DFT results

Task: estimate the DFT-PBEsol result for the (111) surface plane of calcium chloride [Fm-3m, cubic] (11.5 Å thick film).
Answer: surface energy 0.2 J m-2

Task: estimate the MACE-MPA-0 (machine-learned potential) result for the (100) surface of CrTaO4 [Pmn21] (4.5 Å film).
Answer: surface energy 1.4 J m-2

Q: What does PET-OMAD-S (machine-learned potential) give for the (010) surface plane of Ta2NbTe6 [Cm, monoclinic] (5.4 Å thick film)?
A: The surface energy is 0.7 J m-2.

Task: estimate the DFT (LDA) result for the (0001) surface of WCoAl [P3112] (4.3 Å film).
Answer: surface energy 2.1 J m-2